{"compound": "rock-salt SrO", "method": "HSE06 with spin-orbit coupling where it matters, over all directions", "mean electron mass [electron masses]": 0.52, "experiment": "electron mass 0.77 m_e (polaron, Hall mobility)"}
{"compound": "KY2AgO4", "space_group": "P-3m1", "method": "r²SCAN, without spin-orbit coupling, over all directions", "mean electron mass [electron masses]": 1.27}
{"compound": "monoclinic CaC2-II", "method": "HSE06 with spin-orbit coupling where it matters, over all directions", "mean electron mass [electron masses]": 0.47}
{"compound": "BiIn3O6", "space_group": "Ia-3", "system": "carriers: electrons", "method": "HSE06 with spin-orbit coupling where it matters, over all directions", "mean electron mass [electron masses]": 1.11}
{"compound": "CaNdAlO4", "space_group": "Cmmm", "method": "HSE06 with spin-orbit coupling where it matters, over all directions", "remark": "without spin-orbit coupling", "mean electron mass [electron masses]": 0.50}
{"compound": "GaAsO4", "space_group": "P2/c", "method": "r²SCAN+rVV10", "mean electron mass [electron masses]": 0.26}
{"compound": "Sc2(CN2)3", "space_group": "R-3c", "method": "r2SCAN", "mean electron mass [electron masses]": 2.05}
{"compound": "ordered Ge0.6875Si0.3125O2", "space_group": "P-4", "method": "r²SCAN, without spin-orbit coupling, over all directions", "mean electron mass [electron masses]": 0.55}
{"compound": "TlIn2(BO3)3", "space_group": "P-3c1", "method": "r²SCAN+rVV10", "mean electron mass [electron masses]": 0.52}
{"compound": "K4Bi2Si2O7(CO3)2", "space_group": "R-3m", "method": "r²SCAN+rVV10", "mean electron mass [electron masses]": 0.83}
{"compound": "Cs3AuI2", "space_group": "Amm2", "method": "r²SCAN+rVV10", "mean electron mass [electron masses]": 0.75}
{"compound": "Rb4Bi2Si2O7(CO3)2", "space_group": "C2", "method": "r²SCAN+rVV10", "mean electron mass [electron masses]": 1.03}